Relaxed structures from a DFT study of a Si dangling bond (backed by two Si and one O) near the interface of Al2O3 on Si(001)

They can include metastable forms and reference structures, such as a clean host or a free molecule. Learned potentials proposed many of the starting structures, and made any amorphous part.

A reaction's end (Al54H4O93Si104, charge +1, net moment 1 μB), relaxed in HSE06:
255
Lattice="10.8885 0 0 0 10.8885 0 0.0498 0.3116 31.9149" pbc="T T T"
O 1.432 4.222 0.087
O 4.015 7.082 0.137
Si 0.226 5.283 0.545
Si 5.095 5.916 0.539
Si 5.996 10.421 0.505
Si 8.368 2.575 0.554
Si 10.691 0.449 0.688
Si 2.546 3.174 0.734
Si 3.023 8.241 0.738
Si 7.726 8.76 0.67
Si 6.86 1.332 1.846
Si 1.369 6.949 1.83
Si 9.548 4.162 1.892
Si 6.787 6.97 1.858
Si 9.488 9.701 1.897
Si 1.414 1.544 1.994
Si 4.102 4.335 1.995
Si 4.299 9.673 2.01
Si 5.511 2.833 3.162
Si 8.19 5.588 3.178
Si 0.024 8.313 3.187
Si 2.833 0.148 3.252
Si 10.88 2.857 3.342
Si 2.703 5.653 3.325
Si 8.199 0.138 3.357
Si 5.53 8.268 3.386
Si 4.149 1.535 4.61
Si 6.846 4.212 4.558
Si 9.547 6.956 4.573
Si 1.408 9.668 4.567
Si 9.552 1.5 4.698
Si 1.375 4.245 4.657
Si 4.097 6.956 4.686
Si 6.873 9.642 4.715
Si 0.062 0.125 5.974
Si 5.484 0.157 5.998
Si 2.763 2.873 5.976
Si 8.183 2.889 5.994
Si 0.013 5.613 5.982
Si 5.483 5.558 5.961
Si 2.74 8.332 5.992
Si 8.238 8.283 6.023
Si 1.405 1.498 7.34
Si 4.125 4.223 7.336
Si 9.553 4.244 7.348
Si 6.841 6.92 7.344
Si 4.107 9.681 7.35
Si 6.842 1.516 7.365
Si 1.392 6.963 7.35
Si 9.599 9.668 7.351
Si 2.749 0.137 8.712
Si 8.228 0.144 8.701
Si 0.026 2.861 8.694
Si 5.471 2.879 8.707
Si 2.769 5.587 8.69
Si 8.204 5.588 8.719
Si 0.054 8.327 8.716
Si 5.478 8.304 8.692
Si 4.113 1.502 10.041
Si 1.393 4.228 10.041
Si 6.856 9.667 10.048
Si 9.565 1.505 10.095
Si 6.844 4.225 10.07
Si 4.13 6.937 10.069
Si 9.568 6.982 10.051
Si 1.392 9.677 10.1
Si 5.509 0.174 11.379
Si 2.733 2.833 11.386
Si 8.17 2.855 11.445
Si 0.037 5.619 11.379
Si 5.53 5.607 11.44
Si 2.761 8.292 11.421
Si 8.214 8.318 11.432
Si 0.027 0.139 11.482
Si 4.164 4.153 12.681
Si 9.531 4.292 12.712
Si 4.175 9.671 12.692
Si 1.402 1.51 12.827
Si 6.82 1.485 12.843
Si 1.386 6.941 12.788
Si 6.92 6.947 12.842
Si 9.516 9.68 12.852
Si 2.803 5.479 13.986
Si 10.842 2.955 14.056
Si 5.584 8.431 14.09
Si 2.863 10.986 14.089
Si 5.431 2.857 14.18
Si 8.252 5.558 14.243
Si 10.859 8.26 14.172
Si 8.143 0.149 14.269
Si 4.297 6.83 15.156
Si 1.429 4.207 15.383
Si 1.311 9.779 15.358
Si 9.441 1.711 15.493
Si 4.085 1.478 15.58
Si 6.785 4.2 15.568
H 3.191 7.834 15.588
Si 9.57 6.939 15.683
Si 6.774 9.701 15.733
Si 0.383 0.701 16.419
Si 2.143 2.302 16.584
Si 0.471 5.808 16.768
Si 5.701 5.899 16.757
Si 2.353 8.394 16.872
Si 7.992 8.13 17.034
Si 5.594 0.449 17.11
Si 7.934 2.74 17.052
O 1.5 7.058 17.188
O 6.878 6.921 17.287
O 6.963 1.391 17.521
H 0.088 0.333 17.829
O 3.597 8.671 17.806
O 2.187 2.343 18.242
O 0.419 5.033 18.2
O 8.553 8.77 18.392
O 8.329 3.353 18.463
O 5.192 0.368 18.737
O 1.49 9.993 19.188
Al 1.609 0.832 19.28
Al 1.034 3.618 19.263
Al 7.027 0.884 19.43
Al 3.779 8.221 19.48
O 8.784 0.607 19.616
O 2.463 4.664 19.604
O 5.481 7.623 19.583
O 0.342 2.028 19.679
O 5.336 4.772 19.691
Al 1.156 6.036 19.77
O 7.929 5.601 19.865
Al 8.661 9.633 19.942
Al 6.266 6.141 20.041
O 2.259 7.466 19.978
Al 7.702 3.762 20.145
O 10.704 7.207 20.098
O 6.594 2.325 20.287
O 6.92 10.152 20.307
Al 0.869 8.778 20.352
Al 4.441 11.074 20.424
O 2.879 1 20.512
Al 3.896 4.433 20.546
Al 9.842 1.578 20.645
O 0.235 4.678 20.561
Al 9.139 6.615 20.717
O 4.303 9.377 20.701
O 10.198 9.638 20.794
Al 6.06 8.696 20.981
O 8.104 8.103 21.088
O 9.091 3.11 21.167
O 4.143 3.022 21.574
O 6.113 6.624 21.773
O 5.258 0.73 21.896
O 10.64 0.92 22.046
Al 2.806 1.917 22.039
Al 5.864 2.502 22.045
O 6.939 4.066 22.025
O 3.433 5.493 21.991
O 1.401 9.21 22.096
Al 10.473 4.424 22.164
O 9.103 5.672 22.238
O 1.535 3.142 22.341
Al 10.658 10.027 22.521
O 6.243 9.137 22.737
Al 4.67 6.463 22.755
O 7.379 1.674 22.882
Al 8.227 8.443 22.898
Al 6.689 10.932 22.902
Al 8.343 3.119 22.964
Al 2.2 4.648 22.97
O 0.748 5.613 23.041
Al 7.242 5.569 23.1
O 10.019 8.298 23.172
O 8.378 10.22 23.235
O 2.181 0.914 23.325
O 4 7.961 23.258
O 10.089 3.154 23.444
Al 2.449 8.773 23.405
Al 0.437 1.783 23.529
O 5.302 2.729 23.941
O 5.508 5.556 23.972
Al 0.039 6.99 23.951
O 7.668 7.142 23.953
O 10.76 10.821 24.242
O 7.972 4.341 24.297
Al 4.999 9.182 24.273
O 3.008 4.129 24.419
O 5.758 10.832 24.484
O 1.485 7.851 24.57
Al 4.769 4.196 24.7
O 3.232 9.781 24.683
Al 9.145 10.483 24.834
Al 2.183 0.447 25.084
Al 5.106 1.428 25.079
O 1.07 2.049 25.297
O 10.281 6.137 25.347
Al 8.891 5.053 25.587
Al 7.41 7.675 25.649
O 5.721 8.288 25.639
O 3.478 1.579 25.682
O 8.562 9.042 25.675
Al 2.349 3.153 25.851
O 8.556 0.594 26.182
Al 2.008 8.425 26.208
O 7.742 6.09 26.432
O 1.475 10.215 26.435
O 4.509 4.337 26.473
O 5.9 2.019 26.555
O 1.87 4.895 26.563
O 9.885 4.213 26.806
O 3.483 7.431 26.753
Al 0.295 5.729 26.916
Al 3.414 5.697 27.061
Al 7.37 1.364 27.186
O 0.809 7.506 27.176
Al 8.243 9.753 27.343
Al 5.206 8.106 27.415
O 7.275 8.277 27.649
O 2.77 2.881 27.725
Al 4.751 2.861 27.679
Al 0.438 10.853 27.746
O 9.956 9.719 27.922
Al 9.692 2.974 27.999
O 7.983 2.639 28.181
Al 7.637 6.578 28.16
O 7.069 10.876 28.216
O 10.64 1.515 28.331
O 5.678 6.539 28.257
O 4.713 9.416 28.382
O 9.453 6.879 28.529
Al 10.649 8.131 28.469
O 0.53 5.216 28.676
O 4.456 1.348 28.776
Al 1.929 4.19 28.838
O 3.341 5.272 28.834
Al 2.728 1.542 28.95
O 1.819 10.946 28.942
O 5.626 3.777 28.953
Al 5.474 10.743 29.129
O 7.982 5.218 29.286
Al 5.024 5.399 29.415
Al 7.308 3.632 29.534
Al 9.833 5.404 29.621
O 9.922 3.506 29.683
O 1.671 2.702 29.877
O 0.564 8.612 29.86
Al 10.88 2.077 30.175
Al 1.408 9.95 30.384
O 5.713 10.902 30.849
O 0.411 0.446 31.045
O 5.518 5.567 31.038
O 7.546 3.167 31.16
O 10.308 6 31.173
H 8.203 8.688 31.207
O 2.598 9.598 31.528
H 3.393 2.845 31.57
O 9.79 1.991 31.896
